compound	system	method	remark	O K-edge σ_abs at peak 1 of 3 [Mb]	O K-edge XANES peak height (absolute cross section, 2nd of 3 peaks) [Mb]	O K-edge XANES peak cross-section (peak 3 of 3) [Mb]
amorphous InGaZnO4 (cooled at 3 K/ps)	O atom (neighbours Ga at 1.83 Å (which has 4 O), Zn at 1.93 Å (5 O), In at 2.05 Å (5 O)), defect-free, quenched sample 3, 1 eV broadening, energy scale calibrated to ZnO's measured peak	LAK with a full core hole on r2SCAN geometries	not checked against measurements; a learned potential made the glass	1.22	0.40	0.37